DFT results

Fe5Mn4 (#139) was studied in r²SCAN, where its crystal density equals 7.17 g/cm³, its E_compound − E_competing phases equals 28 meV/atom, its cohesive energy of the solid equals 4.00 eV/atom and its DOS at E_F equals 0.81 per eV per atom.

MnFe3B4 (Pm) was studied in r²SCAN, where its crystal density equals 6.69 g/cm³, its E_compound − E_competing phases equals 22 meV/atom, its cohesive energy of the solid equals 5.55 eV/atom and its DOS at E_F equals 0.46 per eV per atom.

ScLa3As4 (#160) was studied in r²SCAN+rVV10, where its crystal density equals 5.85 g/cm³, its E_compound − E_competing phases equals 52 meV/atom, its cohesive energy of the solid equals 5.37 eV/atom and its DOS at E_F equals 0.05 per eV per atom.

WZrTe4 (#2) was studied in r²SCAN+rVV10, where its crystal density equals 7.28 g/cm³, its E_compound − E_competing phases equals 18 meV/atom, its cohesive energy of the solid equals 4.63 eV/atom and its DOS at E_F equals 0.17 per eV per atom.

Within r²SCAN, Al3InO6 (#132) is found to have a crystal density of 4.77 g/cm³, an E_compound − E_competing phases of 176 meV/atom and a cohesive energy of the solid of 5.79 eV/atom.

FeLiSiO4 (#20) was studied in r²SCAN, where its crystal density equals 3.00 g/cm³, its E_compound − E_competing phases equals 59 meV/atom and its cohesive energy of the solid equals 5.55 eV/atom.

Ti2Si5 (P-4m2) was studied in r²SCAN, where its crystal density equals 3.74 g/cm³, its E_compound − E_competing phases equals 44 meV/atom, its cohesive energy of the solid equals 5.10 eV/atom and its DOS at E_F equals 0.26 per eV per atom.

Within r²SCAN, GeIrO4 (#113) is found to have a crystal density of 9.08 g/cm³, an E_compound − E_competing phases of 31 meV/atom and a cohesive energy of the solid of 5.08 eV/atom.

Within r²SCAN+rVV10, NbCo3P2 (Pmmn) is found to have a crystal density of 7.92 g/cm³, an E_compound − E_competing phases of -8 meV/atom, a cohesive energy of the solid of 5.52 eV/atom and a DOS at E_F of 0.38 per eV per atom.

Within r²SCAN+rVV10, Pb2PoS (R-3m) is found to have a crystal density of 8.81 g/cm³, an E_compound − E_competing phases of 39 meV/atom and a cohesive energy of the solid of 3.40 eV/atom.

InCoCuO4 (#8) was studied in r²SCAN+U, where its crystal density equals 6.21 g/cm³ and its E_compound − E_competing phases equals 67 meV/atom.

IrTiF5 (#2) was studied in r²SCAN+U, where its crystal density equals 6.14 g/cm³, its E_compound − E_competing phases equals 81 meV/atom and its DOS at E_F equals 0.25 per eV per atom.